Calculated properties

DFT-r2SCAN run on rhombohedral RuNa4H6 in #167, evaluated at temperature T = 300 K finished: median MFP of heat-carrying phonons = 16 nm, median lifetime of heat-carrying phonons = 5.7 ps
DFT-r2SCAN run on monoclinic SnNiLa4 in #11 finished: electric field gradient Vzz at Ni = 6.92 ×10²¹ V/m², nickel electric field gradient (EFG) asymmetry parameter = 0.64, magnitude of the Ni quadrupole coupling constant = 27.1 MHz, maximum nickel nuclear quadrupole resonance (NQR) frequency = 14.5 MHz, electric field gradient Vzz at Sn = -5.41 ×10²¹ V/m², tin electric field gradient (EFG) asymmetry parameter = 0.34
DFT-r2SCAN run on tetragonal AuPd2Ti in #123, 197Au Mössbauer spectrum finished: quadrupole splitting ΔEQ of Au = 1.69 mm/s, electric field gradient Vzz at Au = 15.9 ×10²¹ V/m², gold electric field gradient (EFG) asymmetry parameter = 0.00
r²SCAN+rVV10 run on orthorhombic AuY6Te2 in #62 finished: electric field gradient Vzz at Au = 23.2 ×10²¹ V/m², gold electric field gradient (EFG) asymmetry parameter = 0.29, magnitude of the Au quadrupole coupling constant = 307 MHz, maximum gold nuclear quadrupole resonance (NQR) frequency = 156 MHz
r²SCAN + SOC run on Sc3Zr3FeTe2 in P-62m finished: magnetocrystalline anisotropy energy per unit volume = 0.018 MJ/m³, MAE = 0.022 meV per magnetic atom
r²SCAN+rVV10 shifted to the HSE06 gap run on triclinic TiRbSe2S in #2 finished: direct-transition absorption coefficient α(589 nm) = 8.1 per μm
r²SCAN with HSE06 band edges run on BaBi2O6 in P-31m, interstitial Ba, in equilibrium with the phases into which the crystal would decompose (remark: further charges may be stable) finished: E_form at the VBM (q = +2) = -2.40 eV
r²SCAN+U run on SrMgCr(PO4)2 in P-1, at 300 K finished: median lifetime of heat-carrying phonons = 4.4 ps
DFT-r2SCAN run on orthorhombic RhNi2Ba in #59 finished: fraction of daylight transmitted by a 10-nm-thick film = 27 %
r²SCAN + SOC run on Fe2Pd9Sb in P4/mmm finished: magnetocrystalline anisotropy energy per unit volume = -0.24 MJ/m³, MAE = -0.14 meV per magnetic atom
r²SCAN with HSE06 band edges run on La3Ga5SnO14 in P321, Al on Sn's site, in the growth that favours it most (remark: further charges may be stable; By its imaginary polar vibration the perfect crystal would distort at 0 K, and these numbers are for the undistorted form) finished: defect formation energy with EF halfway between the VBM and CBM = 0.68 eV
r²SCAN+rVV10 run on monoclinic PuLi2K2Se4 in #12 finished: electric field gradient Vzz at K = -0.52 ×10²¹ V/m², potassium electric field gradient (EFG) asymmetry parameter = 0.22, magnitude of the K quadrupole coupling constant = 0.751 MHz, maximum potassium nuclear quadrupole resonance (NQR) frequency = 0.378 MHz, electric field gradient Vzz at Li = -0.027 ×10²¹ V/m², lithium electric field gradient (EFG) asymmetry parameter = 0.44
DFT-r2SCAN run on Ba2IrF8 in C2/m finished: electric field gradient Vzz at Ir = -38.9 ×10²¹ V/m², iridium electric field gradient (EFG) asymmetry parameter = 0.61
r²SCAN with HSE06 band edges run on BaAs2O6 in C2/c, interstitial Ba (remark: further charges may be stable) finished: 0–0 transition energy for electron capture starting from charge state +1 = 2.51 eV, reorganization energy for electron capture by the q = +1 defect = 1.60 eV, mean energy of the phonons coupled to electron capture by a center of charge +1 = 58 meV, lower bound on the Huang–Rhys factor S for electron capture in charge state +1 = 27.6, classical CC-diagram barrier to nonradiative electron trapping by a defect of charge +1 = 0.13 eV, peak emission energy Eem for electron capture at charge +1 (if radiative) = 0.91 eV
HSE06 + SOC run on tetragonal ZnGeAs2 in #115, holes finished: largest ratio of power factor to scattering time at 300 K with a thermopower of at least 100 μV/K in magnitude = 6.0 ×10¹⁰ W/(m K² s), largest ratio of power factor to scattering time at 600 K with a thermopower of at least 100 μV/K in magnitude = 24 ×10¹⁰ W/(m K² s)
DFT-r2SCAN run on cubic Ru2Th in #227 finished: average ruthenium spin moment with its induced spin polarisation included = 0.25 Bohr magnetons
DFT-r2SCAN run on orthorhombic AlFePt2 in #59 finished: electric field gradient Vzz at Pt = -10.5 ×10²¹ V/m², platinum electric field gradient (EFG) asymmetry parameter = 0.18, iron electric field gradient (EFG) asymmetry parameter = 0.27
HSE06 + SOC run on monoclinic LaSiP3 in #14 finished: carrier concentration n = p in the undoped material at 600 K = 5.1e+14 per cm³
DFT-r2SCAN run on hexagonal Au2Ag3La3 in #189 finished: electric field gradient Vzz at Au = 20.8 ×10²¹ V/m², gold electric field gradient (EFG) asymmetry parameter = 0.00, magnitude of the Au quadrupole coupling constant = 275 MHz, maximum gold nuclear quadrupole resonance (NQR) frequency = 138 MHz
r²SCAN + SOC run on monoclinic Bi2SrBaO6 in #4 (remark: The undoped crystal's own electrons and holes change the coefficient by 10 μV/K or more up to 10¹⁸ per cm³ at 600 K and up to 10¹⁹ at 900 K, and the second set's often at heavier doping and lower temperature too. Those values, of which some even have their sign reversed, hang on the gap, and on giving electrons and holes the same relaxation time. r2SCAN usually makes a gap too narrow. HSE06 gives these bands a gap of 1.01 eV) finished: σ/τ (no doping, third principal direction, T = 300 K) = 2.5e-05 ×10¹⁸ per Ω m s
r²SCAN+U shifted to the HSE06 gap run on CaYFe2O6 in Pmn21 finished: direct-transition absorption coefficient α(589 nm) = 22 per μm
r²SCAN+rVV10 run on orthorhombic IrLa4Te3 in #65 finished: shear elastic modulus = 28.6 GPa, Young's modulus = 73.9 GPa, Poisson ratio (ν) = 0.29, universal anisotropy index (5G_V/GR + KV/KR − 6) = 0.90
DFT-HSE06 run on tetragonal AlGaBaTe4 in #125, vacancy on the tellurium sublattice (VTe) (remark: further charges may be stable) finished: ε(+/2+) − Ev = 0.73 eV, Ec − ε(+/2+) = 0.94 eV, ε(0/+) − Ev = 0.82 eV, Ec − ε(0/+) = 0.84 eV
DFT-r2SCAN run on monoclinic Pt2Pd5Fe5 in #12 finished: electric field gradient Vzz at Pt = 7.57 ×10²¹ V/m², platinum electric field gradient (EFG) asymmetry parameter = 0.77